Simulation summary

1. tetragonal BaAu$_2$ZnIn [I$\bar{4}$m2, no. 119]: r2SCAN mean atomic volume 24.7 Å³ per atom
2. tetragonal LaSc$_2$Zn$_3$ [P4/mmm, no. 123]: r2SCAN La 5d electron count per atom (filled states) 2.8, band center ε_5d − E$_F$ of occupied La states -1.59 eV, La 4f electron count per atom (filled states) 0.2, band center ε_4f − E$_F$ of occupied La states -0.93 eV, Sc 3d electron count per atom (filled states) 2.1, band center ε_3d − E$_F$ of occupied Sc states -1.50 eV
3. rhombohedral MnAl$_2$Sb$_2$(PO$_4$)$_6$ [R$\bar{3}$, no. 148]: r2SCAN+U magnitude of the spin contribution to the manganese magnetic moment in the presence of SOC 4.43 μB, net μ$_{spin}$ (SOC) 5.00 μB per formula unit
4. PrRu3B2 [P6/mmm]: r2SCAN average Bader volume per Pr atom 17.4 Å³, average Bader volume per Ru atom 15.7 Å³, average Bader volume per B atom 8.2 Å³
5. trigonal SrLaRh [P3m1, no. 156]: r2SCAN+rVV10 average Bader volume per Sr atom 28.1 Å³, average Bader volume per La atom 39.2 Å³, average Bader volume per Rh atom 36.9 Å³
6. CaCu5-type YNi$_5$: r2SCAN spectral reflectance R(λ) at 450 nm 60 %, spectral reflectance R(λ) at 550 nm 60 %, spectral reflectance R(λ) at 633 nm 62 %, spectral reflectance R(λ) at 650 nm 62 %
7. tetragonal Ba$_2$PtAg$_3$Sn$_4$ [P$\bar{4}$m2, no. 115]: r2SCAN real part of the dielectric function at 633 nm -6.1, imaginary permittivity ε″ at 633 nm 11
8. Sr2UZrO6 [P21/c]: r2SCAN+U largest magnetic moment from the spin density integrated over an atomic sphere 1.66 μB, average spin splitting within 1 eV below the valence band maximum 0.003 eV, average spin splitting in the lowest 1 eV of unoccupied states 0.026 eV
9. Hf7As4 [C2/m]: r2SCAN density of states at the Fermi energy 0.44 per eV per atom
10. tetragonal BaMgAg$_2$In [I$\bar{4}$m2, no. 119]: r2SCAN d$_{NN}$(Ag–In) 2.86 Å, d$_{NN}$(Mg–Ag) 2.86 Å, d$_{NN}$(Ba–Ag) 3.56 Å
11. tetragonal Ca$_2$MnNi$_4$As$_3$ [P$\bar{4}$m2, no. 115]: r2SCAN formation energy -0.65 eV/atom
12. triclinic C$_{15}$H$_9$N$_3$O$_2$ [P$\bar{1}$, no. 2]: r2SCAN+rVV10 average net Bader charge per C atom 0.35 e, average net Bader charge per H atom 0.13 e, average net Bader charge per O atom -1.21 e, average net Bader charge per N atom -1.30 e
13. triclinic C$_{28}$H$_{36}$S$_2$ [P$\bar{1}$, no. 2]: r2SCAN+rVV10 theoretical minimum direct energy gap 2.95 eV
14. rhombohedral SrLaTe$_2$ [R$\bar{3}$m, no. 166]: r2SCAN+rVV10 interband ε$_2$ at 0.5 eV 2.5, interband ε$_2$ at 0.75 eV 5.5, interband ε$_2$ at 1 eV 1.7, interband ε$_2$ at 1.25 eV 1.4, interband ε$_2$ at 1.5 eV 2.9, interband ε$_2$ at 2 eV 1.9
15. monoclinic YCoF$_6$ [C2, no. 5]: r2SCAN+U C$_{44}$ 45.8 GPa, C$_{55}$ 49.0 GPa, C$_{66}$ 8.3 GPa, C$_{15}$ 9.7 GPa, C$_{25}$ -12.5 GPa, C$_{35}$ -1.7 GPa
16. orthorhombic YClF$_2$ [Cmcm, no. 63]: r2SCAN average Bader volume per Y atom 12.2 Å³, average Bader volume per Cl atom 26.2 Å³, average Bader volume per F atom 12.2 Å³
17. cubic Tl$_4$SrU$_3$O$_{12}$ [Im$\bar{3}$m, no. 229]: r2SCAN formation energy -2.62 eV/atom
18. tetragonal ZrPd$_2$Bi [P4/mmm, no. 123]: r2SCAN Pd NQCC (absolute value) 127 MHz, highest Pd NQR frequency 38.2 MHz, EFG V$_{zz}$ (Bi) -61.5 ×10²¹ V/m², EFG asymmetry parameter η at the Bi site 0.00, Bi NQCC (absolute value) 628 MHz, highest Bi NQR frequency 105 MHz
19. Li6Gd(BO3)3 [P21/c]: r2SCAN shifted to the HSE06 gap refractive index in the long-wavelength limit 1.61, electronic contribution to the dielectric constant 2.60, real refractive index (589 nm) 1.63, Δn(λ → ∞) 0.053, birefringence Δn at 589 nm 0.054, Abbe number (ν$_d$) 70
20. cubic Ni$_{21}$Sn$_2$P$_6$ [Fm$\bar{3}$m, no. 225]: r2SCAN bulk modulus B 204 GPa
21. Ba3OSe2 [C2/c]: r2SCAN+rVV10 Ba 5p electron count per atom (filled states) 5.9, Ba 5p-band center vs. VBM (occupied states) -11.60 eV, O 2p electron count per atom (filled states) 5.4, O 2p-band center vs. VBM (occupied states) -1.21 eV, Se 4p electron count per atom (filled states) 5.4, Se 4p-band center vs. VBM (occupied states) -0.72 eV
22. BaSeO3 [Pnma]: r2SCAN hole eff. mass (c direction) 1.7 m₀, m*$_h$,b 4.4 m₀, m*$_h$,a 6.5 m₀
23. orthorhombic Mo$_2$CoIr$_5$ [Amm2, no. 38]: r2SCAN shear modulus of elasticity 178 GPa, Young modulus 453 GPa, Poisson's ratio ν 0.27, density ρ 17.9 g/cm³, bulk modulus B 333 GPa, universal anisotropy factor A$_U$ 0.09
24. Pd3Au3InAl2 [P-62m]: r2SCAN worst-axis resistivity scaling figure of merit ρ$_0$ × λ 17.6 ×10⁻¹⁶ Ω m²
25. Lu3Ga5 [Pnma]: r2SCAN minimum Ga–Ga interatomic distance 2.61 Å, d$_{NN}$(Lu–Ga) 2.77 Å
26. orthorhombic Ca$_2$LaMn$_2$O$_7$ [Cmcm, no. 63]: r2SCAN+U La 5d electron count per atom (filled states) 1.1, band center ε_5d − E$_F$ of occupied La states -4.46 eV, La 4f electron count per atom (filled states) 0.2, band center ε_4f − E$_F$ of occupied La states -3.48 eV, Mn 3d electron count per atom (filled states) 4.9, band center ε_3d − E$_F$ of occupied Mn states -4.84 eV
27. orthorhombic Fe$_3$Rh$_4$Zn [Pmmm, no. 47]: r2SCAN real part of the dielectric function at 633 nm 3.9, imaginary permittivity ε″ at 633 nm 30
28. trigonal KNaRuBr$_6$ [P312, no. 149]: r2SCAN+rVV10 theoretical electronic band gap 0.38 eV
29. monoclinic ZrPdAu$_4$ [C2/m, no. 12]: r2SCAN formation energy -0.41 eV/atom
30. pyrite-type cadmium peroxide: HSE06 theoretical minimum direct energy gap 3.19 eV, theoretical SOC-corrected band gap 3.15 eV
31. orthorhombic La$_2$PtSn$_4$ [Amm2, no. 38]: r2SCAN real part of the dielectric function at 633 nm 3.3, imaginary permittivity ε″ at 633 nm 22
32. tetragonal MgPt$_2$Au [I4/mmm, no. 139]: r2SCAN spectral reflectance R(λ) at 450 nm 52 %, spectral reflectance R(λ) at 550 nm 56 %, spectral reflectance R(λ) at 633 nm 61 %, spectral reflectance R(λ) at 650 nm 62 %